DFT results

| Compound | Symmetry | Case | lab value | Theory | Result |
|---|---|---|---|---|---|
| AlSb | F-43m | +2.25% shear strain between [110] and [001] | unstrained AlSb (F-43m): band gap = 1.6 eV (300 K) | HSE06 | theoretical bandgap 1.65 eV |
| trigonal InKSe2 | P-3m1 | - | - | PET-OMAD-S (machine-learned potential) | Hill shear modulus 19.79 GPa; Young's modulus (Voigt–Reuss–Hill average) 50.61 GPa; C11 69.98 GPa; C12 29.49 GPa; C13 18.38 GPa; C33 70.71 GPa |
| tetragonal HgBeS2 | I-42d | - | - | r²SCAN | directionally averaged hole effective mass (harmonic mean) 0.545 m₀; ΔE (vs. P-4m2 phase) -56.28 meV atom⁻¹ |
| Zn2C | P-3m1 | - | - | r2SCAN-L | atomic volume 12.9 Å³/atom |
| Cs4TeSe | P4/mmm | - | - | r²SCAN | me* 0.35 m₀ |
| Rb2H2Se | C2/c | - | - | LDA | lowest ω_opt(Γ) (< 0 if imaginary) -205.5 1/cm |
| cubic ordered YSe0.75S0.25 | Pm-3m | - | - | LDA | atomic volume 21.7 Å³/atom |
| trigonal Hg4Cd2STe5 | P3m1 | - | - | Stillinger-Weber (force field) | bulk modulus 46 GPa |
| orthorhombic IrCuSiS4 | Imma | constrained to the CuIrGeS4 lattice | - | r²SCAN | theoretical bandgap 1.35 eV |
| NaCd2AlSe3S | Cm | - | - | r2SCANh | theoretical bandgap 2.55 eV |
| K2NiF4-type ZrBa2O4 | - | under biaxial strain of -4.5% in the (001) plane, other dimensions fixed | - | rVV10 | theoretical bandgap 3.25 eV |
| Zn6SeTe5 | Pmm2 | - | - | PBEsol | bulk modulus 52 GPa |